| Formula | Space group | Case | Theory | Remark | Result |
|---|---|---|---|---|---|
| Cu | Fm-3m | Mn-B pair (Mn on Cu's site and interstitial B), 108-site supercell | PBEsol on rescaled r²SCAN geometries | not checked against measurements; the lone B has another site of nearly the same energy | E$_{bind}$ for the most energetically favourable geometry found (positive if bound) 0.184 eV |
| amorphous indium zinc oxide with an atomic In:Zn ratio of 1:3 | - | O atom (bonded to 2 In and 2 Zn at 2.01 to 2.16 Å), melt-quench model no. 7, without defects | r2SCAN meta-GGA | such values missed their lab check; a learned potential made the glass | ¹⁷O NMR quadrupolar coupling parameter C_Q -3.52 MHz; asymmetry parameter of the nuclear quadrupole interaction 0.36 |
| amorphous indium gallium oxide with an atomic In:Ga ratio of 1:2 | - | O atom (bonded to 3 Ga at 1.83 to 1.99 Å), melt-quench model no. 8, without defects | HSE06 on r²SCAN geometries | such values missed their lab check; a learned potential made the glass | ¹⁷O NMR quadrupolar coupling parameter C_Q 4.88 MHz |
| elementary step CH$_3$CH$_2$I* → C$_2$H$_5$* + I* on O-covered Ru(0001) with 9.8 preadsorbed O atoms per nm² | - | slab cell with a surface area of 1.02 nm² | r²SCAN+rVV10//rev-vdW-DF2 | the same calculation in rev-vdW-DF2 missed its lab check on clean surfaces' barriers; a structure isn't fully relaxed; any barrier to entering the layer is left out | transition-state energy referenced to the vapour-phase reactant -0.90 eV |